Calculated properties

We ran r2SCAN meta-GGA on BaNbVO$_6$ [P3, trigonal] (at 300 K) and found that its frequency at 50% cumulative lattice thermal conductivity for 100 nm grains is 57 cm^-1 and its frequency at 90% cumulative lattice thermal conductivity for 100 nm grains is 224 cm^-1.
When Ga$_2$Te$_2$S [Imm2, orthorhombic] is calculated with r²SCAN+rVV10 (remark: without LO-TO splitting), the highest Γ-point phonon frequency is 372 cm^-1.
We ran r2SCAN meta-GGA on Ag$_3$IrF$_8$ [C2, monoclinic] (remark: has imaginary modes; without LO-TO splitting) and found that its highest Γ-point phonon frequency is 588 cm^-1.
When SrCu2O2 [I41/amd] is calculated with r2SCAN meta-GGA, the electron-phonon contribution to the band gap temperature coefficient at 300 K (fixed lattice) is -0.55 meV/K, the constant-volume zero-point band-gap renormalisation is -149 meV and the vibrational correction to the static bandgap at 300 K without lattice expansion is -266 meV.